1. Hf₃Fe₂Au [P4/mmm, tetragonal]: r²SCAN magnon bandwidth W 398 meV, maximum magnon velocity 36 km/s
2. MgZrCo [Cmcm]: r²SCAN (remark: With all its spins parallel, the crystal lies 15 meV per spin above this order in r2SCAN, which is far less than in the model. So its spins don't follow the model, and none of these values can be relied on) magnon bandwidth W 299 meV, maximum magnon velocity 86 km/s
3. yttrium iron garnet (Y₃Fe₅O₁₂): r²SCAN magnon bandwidth W 125 meV
4. Y2TiAl3 [R-3m]: r²SCAN (remark: The state that began with all its spins parallel has lost its moments, and lies 22 meV per spin above this order in r2SCAN, which is far less than parallel spins do in the model. So its spins don't follow the model, and none of these values can be relied on) magnon bandwidth W 246 meV, maximum magnon velocity 170 km/s
5. CoRu₃ [P6₃/mmc, hexagonal]: r²SCAN magnon bandwidth W 97 meV, maximum magnon velocity 44 km/s